Simulation summary

HSE run on wurtzite GaN (P6_3mc, No. 186), P_N–N_i (remark: P_N–N_i(+5) has rearranged away from the named sites; P_N–N_i(+5) may not be converged; P_N–N_i(+3) has rearranged away from the named sites; the host may rearrange around P_N–N_i(+5)) finished: (5+/3+) defect level above the top of the valence band = 0.28 eV, (5+/3+) defect level below the bottom of the conduction band = 2.91 eV
r²SCAN run on BN (F-43m), Mg on B's site next to Mg on B's site finished: lowest energy found relative to the nearest-neighbour configuration for defects 3.61 Å apart in charge state -2 = -0.28 eV
HSE run on scheelite CaWO4, Ca_W finished: (0/-) defect level above the top of the valence band = 2.20 eV, (0/-) defect level below the bottom of the conduction band = 3.49 eV, (-/2-) defect level above the top of the valence band = 2.59 eV, (-/2-) defect level below the bottom of the conduction band = 3.10 eV, (2-/4-) defect level above the top of the valence band = 2.86 eV, (2-/4-) defect level below the bottom of the conduction band = 2.83 eV
r²SCAN run on TiSi2 (Fddd), F migration by the interstitial mechanism, C54 finished: migration energy along [3 0 -1] = 0.33 eV, Em in the (0 1 0) plane (upper bound) = 0.48 eV, 3D migration energy Em (upper bound) = 0.57 eV
r²SCAN run on TiFe6Al6(010) surface (Immm, No. 71), terminated by TiAl4 over Al and, on the other side, terminated by Al over 6 Fe finished: γ_avg = 2.05 J m-2, mean surface stress (fxx + fyy)/2 (tension positive) = 1.7 N/m
r²SCAN run on HfZrO4 (Pc, No. 7), Mg_Hf–Sc_Hf, long-range-ordered alloy (remark: the host may rearrange around Mg_Hf–Sc_Hf(0)) finished: (0/-) defect level above the top of the valence band = 0.20 eV
r²SCAN run on Y3AlN (Pm-3m, No. 221), V_N^{×}, N-rich growth conditions finished: formation energy = 5.00 eV
r2SCAN+rVV10 with HSE06 band edges run on W3Se4S2 (P-6m2, No. 187), Nb_W, 1a site at x = 0, y = 0, z = 0, growth conditions giving the lowest defect formation energy (remark: further charges may be stable; The perfect crystal gains by a distortion that a defect or a carrier set off in another calculation, so it is probably unstable at 0 K, and these numbers are for the undistorted form) finished: defect formation energy at mid-gap = -0.39 eV
r2SCAN with HSE06 band edges run on Na2PtH6 (Fm-3m, No. 225), Li_Na, reservoirs: phases into which the host would decompose (remark: further charges may be stable) finished: defect formation energy at mid-gap = 0.42 eV
r²SCAN run on Al4TiO8 (C2/m, No. 12), single Al ↔ Ti site swap, charge: 0 finished: formation energy of a close antisite pair = 0.23 eV
DD-RSH-CAM run on C (Fd-3m), interstitial Mn finished: PL FWHM (300 K, electron capture, initial charge +1) = 0.35 eV
r2SCAN+rVV10 run on Hf2TiS6 (C2/m, No. 12) finished: calculated Eg (1L) = 0.88 eV, calculated monolayer bandgap with SOC = 0.82 eV
r2SCAN+U run on distorted infinite-layer CaFeO2(110) surface, terminated by half a plane of Fe over O finished: mean in-plane tensile surface stress = -0.3 N/m
r²SCAN run on IrAg2Zn3 (Cmmm, No. 65), V_Zn^{×}, Wyckoff position 4l (0, 0.5, 0.24), in the Zn-rich limit finished: formation energy = 1.02 eV
PBE0 run on beta-Ga2O3 (C2/m, No. 12), S_O–Zn_Ga (remark: S_O(+4) may not be converged; the host may rearrange around S_O(+4)) finished: complex binding energy for (S_O–Zn_Ga)^{•••} from S_O^{••••} + Zn_Ga′ (energy released on pairing) = 2.20 eV
r²SCAN run on L10 CoPt(100) surface, terminated by Pt over Co finished: work function Φ = 4.64 eV
r2SCAN+rVV10 run on BiSbS3 (C2/m, No. 12) finished: single-layer electron affinity = 4.24 eV, vertical distance between the top and bottom atoms of a layer = 9.30 Å, bulk interlayer spacing = 8.39 Å, shortest interlayer contact = 3.32 Å
r2SCAN+rVV10 run on PdTiSe4 (P2/m) finished: monolayer WF = 5.43 eV, vertical distance between the top and bottom atoms of a layer = 3.04 Å, bulk interlayer spacing = 6.15 Å, shortest interlayer contact = 3.74 Å
r2SCAN with HSE06 band edges run on Hf2ON2 (I4/mmm, No. 139), C_N finished: (2+/+) defect level above the top of the valence band = 0.11 eV, (2+/+) defect level below the bottom of the conduction band = 2.91 eV, (+/0) defect level above the top of the valence band = 0.52 eV, (+/0) defect level below the bottom of the conduction band = 2.51 eV, (0/-) defect level above the top of the valence band = 1.06 eV, (0/-) defect level below the bottom of the conduction band = 1.96 eV
r²SCAN run on Ca4PtO6(01-12) surface (R-3c, No. 167), terminated by half a plane of Ca over O, O, Ca and PtO finished: E_surf = 1.47 J m-2
r2SCAN+rVV10 run on ZnSnSbAs(110) surface (Cc, No. 9), terminated by Zn over As and, on the other side, terminated by Sb over Zn finished: γ_avg = 0.73 J m-2, mean surface stress (fxx + fyy)/2 (tension positive) = 1.2 N/m
r2SCAN+rVV10 run on CoFeSe2 (P-4m2, No. 115) finished: bulk interlayer spacing = 5.55 Å, shortest interlayer contact = 3.72 Å
r²SCAN run on Y6Co2Ga(011) surface (Immm, No. 71), terminated by half a plane of Ga over Y finished: Δz of surface Ga (positive away from the slab center) = -0.62 Å
r2SCAN with HSE06 band edges run on YAl7N8 (Cm, No. 8), V_Al, Wyckoff position 4b at (0.35, 0.25, 0.18) (remark: further charges may be stable) finished: (+/0) defect level above the top of the valence band = 1.46 eV, (+/0) defect level below the bottom of the conduction band = 3.07 eV, (0/-) defect level above the top of the valence band = 1.54 eV, (0/-) defect level below the bottom of the conduction band = 2.99 eV, (-/2-) defect level above the top of the valence band = 2.29 eV, (-/2-) defect level below the bottom of the conduction band = 2.24 eV